{"formula": "Ni₃Fe(100) slab", "sg": "P4/nmm", "case": "7.3 Å thick", "xc": "PET-OMat-S (machine-learned potential)", "surface energy [J/m2]": 2.45}
{"formula": "Pb4Se3Te", "sg": "Imm2", "case": "(100) surface, 6.2 Å film", "xc": "r2SCAN meta-GGA", "surface energy [J/m2]": 0.14}
{"formula": "La₂RhAs₂(112̄0) slab", "sg": "P6₃/mmc", "case": "4.2 Å thick", "xc": "r2SCAN meta-GGA", "surface energy [J/m2]": 1.03}
{"formula": "Sr₂Sb(100) slab", "sg": "I4/mmm", "case": "9.9 Å thick", "xc": "PET-MAD-S 1.6 (machine-learned potential)", "surface energy [J/m2]": 0.49}
{"formula": "Pd₃NiCu₂(110) slab", "sg": "P4/mmm", "case": "6.2 Å thick", "xc": "HISS", "remark": "doubtful: it includes the strain energy of another functional's geometry", "surface energy [J/m2]": 1.18}
{"formula": "Pd2B", "sg": "Pnnm", "case": "(010) surface, 12.7 Å film", "xc": "MACE-MPA-0 (machine-learned potential)", "surface energy [J/m2]": 1.59}
{"formula": "Co₃PtNi₂(001) slab", "sg": "I4₁/amd", "case": "5.3 Å thick", "xc": "EAM (force field)", "surface energy [J/m2]": 2.05}
{"formula": "Ca₂CdAsBi(110) slab", "sg": "Cmc2₁", "case": "8.6 Å thick", "xc": "r2SCAN meta-GGA", "surface energy [J/m2]": 0.78}
{"formula": "Cd₂OS(110) slab", "sg": "Cmc2₁", "case": "7.0 Å thick", "xc": "PET-MAD-S 1.6 (machine-learned potential)", "remark": "doubtful: the cells may differ in a second way, such as a distortion that only some of them made, so their differences needn't come from the stated change", "surface energy [J/m2]": 0.43}
{"formula": "Al₂MnWO₈(010) slab", "sg": "Cmmm", "case": "9.7 Å thick", "xc": "PET-OMat-S (machine-learned potential)", "surface energy [J/m2]": 0.36}
{"formula": "Mg₂CdHgSe₄(112̄0) slab", "sg": "P3m1", "case": "8.6 Å thick", "xc": "r2SCAN meta-GGA", "surface energy [J/m2]": 0.36}
{"formula": "MnRuIrGe(110) slab", "sg": "F4̄3m", "case": "6.3 Å thick", "xc": "PET-OMat-S (machine-learned potential)", "surface energy [J/m2]": 1.57}
{"formula": "VAgAl₂(110) slab", "sg": "P4/mmm", "case": "5.8 Å thick", "xc": "PET-OMat-S (machine-learned potential)", "surface energy [J/m2]": 1.41}
{"formula": "RuIr(112̄0) slab", "sg": "P6̄m2", "case": "5.4 Å thick", "xc": "r2SCAN+SOC", "remark": "doubtful: it includes the strain energy of another functional's geometry", "surface energy [J/m2]": 3.41}
{"formula": "Ti₂ZnAl₃(100) slab", "sg": "Cmmm", "case": "7.7 Å thick", "xc": "vdW-DF3-opt1", "remark": "doubtful: it includes the strain energy of another functional's geometry", "surface energy [J/m2]": 2.00}
{"formula": "LiAuS₂(100) slab", "sg": "C2/m", "case": "13.4 Å thick", "xc": "HSE06 hybrid DFT", "surface energy [J/m2]": 0.16}
{"formula": "AsTe₂(101̄1) slab", "sg": "P3̄m1", "case": "15.0 Å thick", "xc": "PBEsol+D3(BJ)", "remark": "doubtful: it includes the strain energy of another functional's geometry", "surface energy [J/m2]": 0.80}
{"formula": "Cu2In2Sb", "sg": "C2/m", "case": "(100) surface, 12.8 Å film", "xc": "BEEF-vdW", "remark": "doubtful: it includes the strain energy of another functional's geometry", "surface energy [J/m2]": 0.38}
{"formula": "NiAuSn₆(110) slab", "sg": "C2/m", "case": "9.9 Å thick", "xc": "GGA-PBEsol", "surface energy [J/m2]": 0.63}
{"formula": "MgZrAl(101̄0) slab", "sg": "P6̄2m", "case": "13.6 Å thick", "xc": "r2SCAN+rVV10", "remark": "doubtful: it includes the strain energy of another functional's geometry", "surface energy [J/m2]": 1.75}
{"formula": "MgBe₂N₂(101̄1) slab", "sg": "P3̄m1", "case": "13.6 Å thick", "xc": "HSE06 hybrid DFT", "surface energy [J/m2]": 1.17}
{"formula": "Sc₅RhIn₄(110) slab", "sg": "P4/mmm", "case": "8.9 Å thick", "xc": "r2SCAN meta-GGA", "surface energy [J/m2]": 1.16}
{"formula": "La3FeAu", "sg": "C2/m", "case": "(010) surface, 7.7 Å film", "xc": "HSE06 hybrid DFT", "remark": "doubtful: it includes the strain energy of another functional's geometry", "surface energy [J/m2]": 0.95}
{"formula": "SnSeTe", "sg": "C2/m", "case": "(100) surface, 11.6 Å film", "xc": "GGA-PBEsol", "remark": "doubtful: the cell's symmetry or starting geometry may have kept it from a lower structure", "surface energy [J/m2]": 0.16}
{"formula": "NaIn2I3", "sg": "Immm", "case": "(001) surface, 14.3 Å film", "xc": "TM", "remark": "doubtful: it includes the strain energy of another functional's geometry", "surface energy [J/m2]": 0.15}
{"formula": "BaCuSF(100) slab", "sg": "P4/nmm", "case": "16.1 Å thick", "xc": "HSE06 hybrid DFT", "surface energy [J/m2]": 0.46}
{"formula": "KRhTe₂(101̄0) slab", "sg": "P3̄m1", "case": "14.1 Å thick", "xc": "r2SCAN meta-GGA", "surface energy [J/m2]": 0.41}
{"formula": "Mg₃HfPd₄(110) slab", "sg": "P4/mmm", "case": "11.5 Å thick", "xc": "GGA-PBEsol", "surface energy [J/m2]": 1.34}
{"formula": "Cs2KNiF6", "sg": "Fm-3m", "case": "(110) surface, 6.3 Å film", "xc": "WC", "remark": "doubtful: it includes the strain energy of another functional's geometry", "surface energy [J/m2]": 0.34}
{"formula": "Mg3La3Ir2Au", "sg": "P-62m", "case": "(10-10) surface, 6.5 Å film", "xc": "SOGGA", "remark": "doubtful: it includes the strain energy of another functional's geometry", "surface energy [J/m2]": 1.13}
{"formula": "La₂PtSe(112̄0) slab", "sg": "P6₃/mmc", "case": "6.2 Å thick", "xc": "GGA-PBEsol", "surface energy [J/m2]": 0.98}
{"formula": "Ru2Co", "sg": "P-6m2", "case": "(11-20) surface, 5.3 Å film", "xc": "PET-OMat-S (machine-learned potential)", "surface energy [J/m2]": 2.90}